Compound	Symmetry	System	Functional	Density of states within about 0.2 eV of the Fermi energy [states/eV per atom]
SnZn2AuSr	I4mm, no. 107	-	HISS	0.272
ZnLiSr	P4/nmm, no. 129	in the unit cell of SrMgZn	MS1	0.775
Pd5Zr	Cmmm, no. 65	-	AM05	0.452
SrMgZnGa2	I-4m2	-	mBEEF	0.407